pristine TiN(100), N atom (in C2H6N; bonded to 2 C, and to Ti of the surface) of the adsorbed product of the step Zr(NMe2)4 → Zr(NMe2)3* + NMe2*, 0.86 nm⁻² coverage by r2SCAN ΔSCF on r2SCAN+rVV10 geometries (remark: its lab check passed, but had no case like this; the program warned about the relaxation's electronic state; the product may have lower forms) -> initial-state term of ΔE$_B$(N 1s) relative to the substrate line -0.27 eV
H-covered Ru(0001) (θ = 1 ML, fcc sites), N atom (in C11H24N3Zr, which has no bond to the surface; bonded to H, 2 C and Zr) of reacted ZrCp(NMe2)3 (turned into C11H24N3Zr (with H from the slab, with no bond to the surface)), 0.99 nm⁻² coverage by r2SCAN ΔSCF on r2SCAN+rVV10 geometries (remark: not checked against measurements; other products may be lower) -> initial-state part of the N 1s shift (relative to N bonded to 2 C and Zr in gaseous ZrCp(NMe2)3, a mean over 3 such atoms, after adding the adsorbate-free surface's work function) 4.05 eV
α-cristobalite SiO$_2$(101) slab with single (Q3) silanols at a coverage of 4.9 nm⁻², N atom (in C2H6NSb; bonded to 2 C and Sb) of the adsorbed product of the step O-Sb(NMe2)2* + H → O-Sb(NMe2)* + HNMe2 (earlier: Sb(NMe2)3 binds at O-H and loses NMe2 as HNMe2), 0.61 nm⁻² coverage by r2SCAN ΔSCF on r2SCAN+rVV10 geometries (remark: not checked against measurements; the product may have lower forms) -> initial-state part of the N 1s shift (relative to N bonded to 2 C and Sb in gaseous Sb(NMe2)3) 1.01 eV
bare RuAl(110), N atom (in C11H22HfN3; bonded to 2 C and Hf; one of 2 alike) of reacted HfCp(NMe2)3 (split into C11H22HfN3 (on Al and Ru) and H (on Ru)), coverage 1.00 per nm² by r2SCAN ΔSCF on r2SCAN+rVV10 geometries (remark: not checked against measurements; other products may be lower) -> initial-state part of the N 1s shift (relative to N bonded to 2 C and Hf in gaseous HfCp(NMe2)3, a mean over 3 such atoms, after adding the adsorbate-free surface's work function) 1.25 eV
pristine Cu$_2$O(111), N atom (bonded to O of the surface) of reacted NF3 (split into NO (with O from the slab, with no bond to the surface) and 3 × F (on Cu)), 0.81 nm⁻² coverage by r2SCAN ΔSCF on r2SCAN+rVV10 geometries (remark: not checked against measurements; another termination may be more stable; the surface is metastable, as it has a lower form; includes a rearrangement of the slab; other products may be lower; functionals disagree widely) -> ΔBE_initial(N 1s) vs. N bonded to 3 F in NF$_3$(g) -1.07 eV
hydroxylated (010) face of beta-Ga$_2$O$_3$ bearing 5.8 terminal and 5.8 bridging OH groups per square nanometer, N atom (in C9H24HfN3; bonded to 2 C and Hf; one of 3 alike) of the adsorbed product of the step O-H* + Hf(NEtMe)4 → O-Hf(NEtMe)3* + HNEtMe, 0.73 nm⁻² coverage by r2SCAN ΔSCF on r2SCAN+rVV10 geometries (remark: not checked against measurements; the product may have lower forms) -> initial-state contribution to the N 1s core-level shift relative to N bonded to 2 C and Hf in gas-phase Hf(NEtMe)4 -0.19 eV